Calculated properties

[HSE] Cr2Co (space group Fd-3m): average volume per atom = 11.0 A^3/atom
[GGA-PBEsol] intermetallic VIrRh (space group P63/mmc): wavenumber of the lowest-lying optical phonon at the Brillouin zone centre (negative if imaginary) = 111.8 cm-1
[WC] ordered Ga0.8In0.2 (space group C2/m): D(E) averaged from about 0.2 eV below to about 0.2 eV above EF = 0.347 states/eV per atom, polarization-averaged intraband plasma energy = 7.293 eV, (ρλ)_avg over directions = 10.74 10⁻¹⁶ Ω m²
[HSE] intermetallic KLi2Bi (space group Pmmn): a = 4.857 Å, unit cell dimension b = 7.185 Å, c-axis length = 6.662 Å, crystal density = 3.743 g cm⁻³, average nearest-neighbor distance ⟨dNN⟩ = 3.024 Å, average distance from Bi to its 6 nearest neighbors = 2.860 Å
[N12] Rb2LiYI6 (rubidium lithium yttrium iodide) (space group Fm-3m), on the lattice of Cs2LiYI6 (remark: without LO-TO splitting): highest Γ-point phonon frequency = 173 cm-1
[r2SCAN+D3(BJ)-ATM] Mg4Zn2GeO8 (space group I4/mmm) (remark: doubtful): hole effective mass mh* harmonically averaged over directions = 0.965 mₑ
[GGA-PBEsol] ordered Sc0.25In0.25Ga0.5N (space group I-4), on the lattice of YInGa2N4: ε(0) = 13.1
[HSE] Mn3ZnO4 (space group P-43m) (remark: not the ground state): net magnetic moment μ = 1.88 μB per atom
[r2SCAN+D3(BJ)] Y5InN6 (space group P2/m), +0.8% biaxial strain in the (010) plane: theoretical Eg^dir = 1.047 eV
[HSE] intermetallic Ir3In2Al (space group P4/mmm): D(E) averaged from about 0.2 eV below to about 0.2 eV above EF = 0.246 states/eV per atom
[SevenNet-0 (machine-learned potential)] MgAl2SeS2Te (space group P1): GH = 17.22 GPa, Hill-averaged Young's modulus = 44.39 GPa, ν (Hill average) = 0.289, polycrystalline P-wave velocity = 4.226 km s⁻¹, speed of sound (shear waves, polycrystal) = 2.301 km s⁻¹, Debye characteristic temperature from elastic data = 259.8 K
[GGA-PBEsol] GaAlN2 (space group P4/nmm), +1.6% biaxial strain in the (001) plane, other dimensions held: theoretical Eg^dir = 1.859 eV
[HSE] Ti2BN (space group Cmcm), +1.5% shear strain between [100] and [010]: D(E) averaged from about 0.2 eV below to about 0.2 eV above EF = 0.220 states/eV per atom, ΔE vs. the undeformed cell = 1.082 meV per atom, τ_shear = 2.251 GPa
[HSE12s+SOC] Hf2TaVC4 (hafnium tantalum vanadium carbide) (space group Cmmm), on the lattice of Hf2TaNbC4: theoretical bandgap = 0.00 eV
[GGA-PBEsol] intermetallic Sc2Au2CuAg (space group I4/mmm) (remark: without LO-TO splitting): highest Γ-point phonon frequency = 250 cm-1
[SG4] MgCd3S2Se2 (space group R3m): average volume per atom = 25.9 A^3/atom